Calculated properties

Compound  Case  Functional  Remark  Thermochemical threshold Eth(0 K) [eV]
gas-phase dissociative electron attachment e⁻ + InMe2(OH) → InMe(OH) + CH3⁻  -  r2SCAN-D4//ωB97X-D3(BJ)  not checked against measurements  2.46
the gas-phase ion-pair formation e⁻ + V(O)Me3 → V(O)Me2⁻ + CH3⁺ + e⁻  -  CCSD(T)//ωB97X-D3(BJ)  not checked against measurements; some of this molecule's thresholds have a large triples correction  10.93
gas-phase dissociative electron attachment e⁻ + WO(OMe)2 → WO(OMe)⁻ + OCH3  -  CCSD(T)//ωB97X-D3(BJ)  not checked against measurements; a ground state's spin is unsure  3.54
gas-phase dissociative attachment (e + Mo(CO)3 → CO + Mo(CO)2⁻)  -  r2SCAN-D4//ωB97X-D3(BJ)  not checked against measurements  1.41
reaction Ga(SiH3)3(g) + e⁻ → Ga(SiH3)2(g) + SiH3⁻(g)  -  B2GP-PLYP-D3(BJ)//ωB97X-D3(BJ)  not checked against measurements  1.57
gas-phase ion-pair dissociation e⁻ + GeClI → GeI⁺ + Cl⁻ + e⁻  -  ωB97M-V//ωB97X-D3(BJ)  not checked against measurements  7.55
NH2⁻ formation via Re atom loss upon electron attachment to gas-phase Re(NH2)  -  CCSD(T)//ωB97X-D3(BJ)  not checked against measurements  1.77
e + Rh(PH3) → PH3+ + Rh- + e (ion-pair production, gas phase)  -  PBE0-D3(BJ)//ωB97X-D3(BJ)  not checked against measurements; an atom's spin-orbit lowering may be too small  10.61
gas-phase DI channel e⁻ + CH2I2 → 2e⁻ + CHI2⁺ + H  -  PBE0-D3(BJ)//ωB97X-D3(BJ)  -  11.75
gas-phase dissociative attachment (e + Te(SiH3)Cl → SiH3 + TeCl⁻)  -  B2GP-PLYP-D3(BJ)//ωB97X-D3(BJ)  not checked against measurements  0.25
Cl⁺ fragment ion production via e⁻ + TaOCl3 → TaOCl2 + Cl⁺ + 2e⁻ in the gas phase  -  CCSD(T)//ωB97X-D3(BJ)  not checked against measurements  17.73
the gas-phase dissociative ionization e⁻ + SnH(OH)3 → Sn(OH)3⁺ + H + 2 e⁻  -  B2GP-PLYP-D3(BJ)//ωB97X-D3(BJ)  not checked against measurements  11.01
gas-phase ion-pair formation e⁻ + InH2(NHMe) → InH(NHMe)⁺ + H⁻ + e⁻  -  B2GP-PLYP-D3(BJ)//ωB97X-D3(BJ)  not checked against measurements  8.96
the gas-phase dissociative ionization e⁻ + InMe(dmae) → In(dmae)⁺ + CH3 + 2 e⁻  dmae: 2-dimethylaminoethoxo  r2SCAN-D4//ωB97X-D3(BJ)  not checked against measurements  8.12
gas-phase dissociative electron attachment e⁻ + EtCOMe → CH3CH2C(O)CH2⁻ + H  parent molecule: 2-butanone  PBE0-D3(BJ)//ωB97X-D3(BJ)  not checked against measurements  2.31
gas-phase dissociative ionization e⁻ + InMe(OMe)2 → In(OMe)2 + CH3⁺ + 2 e⁻  -  B2GP-PLYP-D3(BJ)//ωB97X-D3(BJ)  not checked against measurements  12.31
gas-phase ion-pair formation e⁻ + TaF4(NHMe) → TaF3(NHMe)⁺ + F⁻ + e⁻  -  B2GP-PLYP-D3(BJ)//ωB97X-D3(BJ)  not checked against measurements  9.38
loss of F⁻ from WH2F2 on gas-phase electron attachment to leave neutral WH2F  -  r2SCAN-D4//ωB97X-D3(BJ)  not checked against measurements; a ground state's spin is unsure  2.60
SiCl3CH2SiCl2⁻ formation by electron attachment to gas-phase CH2(SiCl3)2 with loss of a neutral chlorine atom  parent molecule: bis(trichlorosilyl)methane  B2GP-PLYP-D3(BJ)//ωB97X-D3(BJ)  not checked against measurements  2.05
gas-phase ion-pair formation e⁻ + MoO2(acac)2 → MoO(acac)2⁺ + O⁻ + e⁻  acac: acetylacetonato  PBE0-D3(BJ)//ωB97X-D3(BJ)  not checked against measurements  9.22
gas-phase dissociative electron attachment e⁻ + AuMe(NH3) → Au(NH3) + CH3⁻  -  PBE0-D3(BJ)//ωB97X-D3(BJ)  not checked against measurements  3.36
gas-phase dissociative ionization e⁻ + FeCp(SiH3)(CO)2 → FeCp(SiH3)(CO) + CO⁺ + 2 e⁻  -  PBE0-D3(BJ)//ωB97X-D3(BJ)  not checked against measurements; the double hybrid and the other functionals disagree  15.82
gas-phase dissociative ionization e⁻ + Hf(SiMe3)(OMe)3 → Hf(SiMe3)(OMe)2 + OCH3⁺ (rearranged) + 2 e⁻  -  PBE0-D3(BJ)//ωB97X-D3(BJ)  not checked against measurements  12.67
gas-phase dissociative electron attachment e⁻ + HfH(vinyl)3 → HfH(vinyl)2 + C2H3⁻  -  CCSD(T)//ωB97X-D3(BJ)  not checked against measurements  3.12